DFT results

the reaction CN* → C* + N* on Ir(111) precovered with 5.8 N per nm², 1.03 nm² cell | RPBE//rev-vdW-DF2 (remark: the barrier may be too high, as the path starts above the reactants' lowest state) | forward barrier Ea,fwd, referenced to the adsorbed reactant: 3.01 eV | reverse barrier height, Eb,rev, from products at infinite separation on the surface: 1.51 eV | ΔETS relative to the clean surface (gas-phase reference for both): 1.55 eV
the reaction CH3CH(CH3)OH* → CH3C(CH3)OH* + H* on Ru(0001) precovered with 2.5 acac per nm², 1.59 nm² cell, acac: acetylacetonate | optB88-vdW//rev-vdW-DF2 (remark: the same calculation in rev-vdW-DF2 missed its lab check on clean surfaces' barriers; the barrier may be too high, as the path starts above the reactants' lowest state) | forward barrier Ea,fwd, referenced to the adsorbed reactant: 1.46 eV | transition-state energy referenced to the vapour-phase reactant: 0.33 eV